DFT results

Formula, Space group, System, Functional, Average DOS within approximately ±0.4 eV of the Fermi level [states/eV per atom]
Y2RuFeSi2, P-4m2, "Ge(Si) defect, site fraction 1/8", TM, 0.763
Nb3W3Ga2, R32, -, DFT (LDA), 0.932
Nb3Te4, P6_3/m, "Cu(Nb) defect, site fraction 1/12", hybrid DFT (HSE06), 0.231
Ba2AgIn3Sn4, C222, -, optB88-vdW, 0.365
Rh14CuAl, P4/mmm, "neutral Al-on-Rh antisite (site 4 of 5), 32-atom cell", AM05, 1.251
Hf2Ni12P7, P-6, "Ti substituting for Hf (15-fold site), 1 in 4", DFT (PBEsol), 0.494
TaCu2Zn3, P4/mmm, -, DFT (LDA), 0.348
Ta2Mo6Se15Cl, Cm, -, DFT (r2SCAN), 0.363
CaPdBi, Pnma, -, hybrid DFT (HSE06), 0.385
Pd3B, Pnma, "Ag substituting for Pd (14-fold site), 4.17% Ag", hybrid DFT (HSE06), 0.276
PtSbSe, P2_13, -, hybrid DFT (HSE06), 0.346
Ca6TaO8, I4/mmm, "P substituting for O (6-fold site), 1 in 16", DFT (PBEsol), 0.235